Simulation summary

1. VHf$_{3}$N$_{4}$ in Pm$\bar{3}$m: RPA@PBEsol (remark: not the ground state; doubtful: it includes the strain energy of another functional's geometry) mixing enthalpy with respect to Fm$\bar{3}$m HfN and Fm$\bar{3}$m VN -2.470 meV atom⁻¹
2. HfVN2 in P4/mmm: LDA (remark: doubtful: it includes the strain energy of another functional's geometry) mixing enthalpy with respect to Fm$\bar{3}$m HfN and Fm$\bar{3}$m VN 88.89 meV atom⁻¹
3. V$_{3}$HfN$_{4}$ in Pm$\bar{3}$m: RPA@PBEsol (remark: doubtful: it includes the strain energy of another functional's geometry) mixing enthalpy with respect to Fm$\bar{3}$m HfN and Fm$\bar{3}$m VN 42.71 meV atom⁻¹